DFT results

| crystal | symmetry | case | method | result |
|---|---|---|---|---|
| Li3Bi | P63/mmc | -2.4% uniaxial strain along [0001] | PBE | hole mass (harmonic mean over directions) 0.249 m_e; energy relative to the unstrained cell 2.949 meV/atom; uniaxial stress, positive in tension -1.717 GPa |
| ordered Sc0.5Al0.5N | I-42d | - | r²SCAN | density 3.370 g/cm³; mean distance to the nearest neighbour 1.958 Å; lattice constant a 4.668 Å; lattice constant c 9.039 Å; shortest distance from Al to another atom 1.913 Å |
| SiGe7 | P-43m | - | GFN1-xTB (tight binding) | lowest optical phonon at the zone centre (negative if imaginary) 59.30 cm⁻¹ |
| La2AuGe3Si3 | Amm2 | at 1 GPa | PBEsol | volume 20.8 Å³/atom |